Computed values

formula & case & theory & remark & result \\
\hline
amorphous HfO2 with 6.7 OH per nm² & reaction HfCl4 → HfCl3* + Cl* at a full inhibitor layer of methanethiol (bound by MeSH + OH* → CH3S* + H2O; 3.3 per nm²), 1.19 nm² cell, gas at 10 Pa & transition-state theory on HSE06-D3(BJ)//r²SCAN+rVV10 & not checked against measurements; from a constrained structure, not a true saddle; one patch of a glass that a learned potential made; the constraint may raise the top; the product can fall back, so it assumes a further step that takes 1 s; with estimated vibrations & log10 of the site-normalized net reaction rate in s⁻¹ at 150 °C, with competing channels neglected -0.3; log10 of the site-normalized net reaction rate in s⁻¹ at 250 °C, with competing channels neglected -0.2; log10 of the site-normalized net reaction rate in s⁻¹ at 350 °C, with competing channels neglected -0.3 \\
α-cristobalite SiO$_2$(101) (Si-H coverage 4.9 nm⁻²) & reaction Si-H* + Hf(NEtMe)4 → Si-NEtMe* + HfH(NEtMe)3 (Hf(NEtMe)4 = tetrakis(ethylmethylamido)hafnium), slab cell with a surface area of 1.63 nm² & r²SCAN+rVV10 & an unconfirmed saddle & d$_{TS}$(Si–N) of the bond formed in the reaction 1.78 Å; d$_{TS}$(Hf–H) of the bond formed in the reaction 1.88 Å; d$_{TS}$(Si–H) of the bond cleaved in the reaction 2.17 Å; d$_{TS}$(Hf–N) of the bond cleaved in the reaction 2.46 Å; lower limit of the transition-state imaginary frequency 42 cm⁻¹ \\
bare ruthenium(0001) & bis(acetylacetonato)dicarbonylruthenium adsorbed on a full inhibitor layer of acetic acid (bound by AcOH → C2H3O2* + ½ H2; 7.6 per nm²), less one molecule per cell,, 1.57 nm² surface unit cell, gas-phase pressure of 10 Pa & transition-state theory on rev-vdW-DF2//r²SCAN+rVV10 & not checked against measurements; with estimated vibrations & base-10 logarithm of the equilibrium fractional coverage of the intact adsorbate at 250 °C, without reactions -8.4 \\
bare tungsten(110) & reaction SiH(NMe2)3 → SiH(NMe2)2* + NMe2* (SiH(NMe2)3 = tris(dimethylamino)silane) at a full inhibitor layer of butanethiol (bound by BuSH → C4H9S* + ½ H2; 6.1 per nm²), 1.48 nm² surface unit cell, gas-phase pressure of 10 Pa & transition-state theory on rev-vdW-DF2//r²SCAN+rVV10 & not checked against measurements; from a constrained structure, not a true saddle; with estimated vibrations & lg(k/s⁻¹) for the reaction starting from the adsorbed state, 250 °C -82.6 \\
bare TiN(100) & reaction Hf(MeCp)2Me2 → Hf(MeCp)2Me* + Me* (Hf(MeCp)2Me2 = dimethylbis(methylcyclopentadienyl)hafnium), 1.78 nm² cell & rev-vdW-DF2//r²SCAN+rVV10 & r2SCAN+rVV10 missed its lab check on barriers; from a constrained structure, not a true saddle; its electronic state is in doubt & activation barrier from the adsorbed state 1.26 eV; E$_{TS}$ relative to the separated reactants 0.28 eV \\
bare copper(111) & reaction [C5H9O2]* + HfCl4 → Cl* + [C5H9O2]HfCl3* at a full inhibitor layer of pivalic acid (bound by tBuCOOH → C5H9O2* + ½ H2; 3.4 per nm²), 1.48 nm² surface unit cell, gas-phase pressure of 10 Pa & transition-state theory on optB88-vdW//r²SCAN+rVV10 & not checked against measurements; from a constrained structure, not a true saddle; the top may be a constrained point on the way into the layer; with estimated vibrations & lg(k/s⁻¹) for the reaction starting from the adsorbed state, 250 °C 5.9; log10 of the forward rate per site in s⁻¹ at 250 °C, ignoring the reverse reaction -3.1 \\